First-principles data

- ScRhCoCd (Imm2): DFT (PBEsol) volume 15.2 Å³/atom
- BaPtAs2 (Cmcm): HSE06 hybrid DFT energy of formation -0.97 eV/atom
- CaHgO2 (R-3m), uniaxial strain ε = +3% along [11-20]: r2SCAN meta-GGA energy relative to the unstrained cell 3.395 meV/atom, uniaxial stress, positive in tension 2.209 GPa
- Al2B2N2SbAs (Cm), on the lattice of Ga2B2N2SbAs: PET-OMat-S (machine-learned potential) (remark: without LO-TO splitting) top optical phonon 769 cm-1
- InPS3 (Immm): r2SCAN meta-GGA lattice constant a 7.022 Å, lattice constant b 7.892 Å, lattice constant c 8.984 Å, density 3.228 g/cm³, mean distance to the nearest neighbour 2.269 Å, mean distance from In to its 13 nearest neighbours 3.535 Å
- B2PAs (P-4m2): DSH calculated smallest direct gap 2.021 eV
- InBPSb (P2_1/m): r2SCAN meta-GGA (remark: doubtful: it relaxed to a cell whose proportions differ from the given one's by over 8%) energy of formation 0.20 eV/atom
- ordered Ba2Mg0.5Zn0.5 (P4/mmm): HSE06 hybrid DFT lowest optical phonon at the zone centre (negative if imaginary) 25.64 cm⁻¹
- V6Pd2CuAu (Amm2), uniaxial strain ε = -3% along [001]: DFT (PBEsol) volume 13.5 Å³/atom
- Cs2AgAuTe2 (P-6m2), +1% uniaxial strain along [0001]: BEEF-vdW energy relative to the unstrained cell 0.281 meV/atom, uniaxial stress, positive in tension 0.256 GPa
- CrB3 (R-3m), with the lattice vectors of ReB3: SevenNet-0 (machine-learned potential) (remark: doubtful: it relaxed to a cell whose proportions differ from the given one's by over 8%) lowest optical phonon at the zone centre (negative if imaginary) 152.1 cm⁻¹
- GaInNAs (Pmn2_1): DFT (PBEsol) volume 18.6 Å³/atom